DFT results

## Ag<sub>5</sub>IrSc<sub>6</sub> (C2/m, monoclinic), neutral Ir antisite on the Ag site (site 2 of 3), 36-atom supercell, referenced to the pure elements
r2SCAN+rVV10 results
remark: doubtful: it includes the strain energy of another functional's geometry
defect formation enthalpy ΔH<sub>f</sub>: -1.67 eV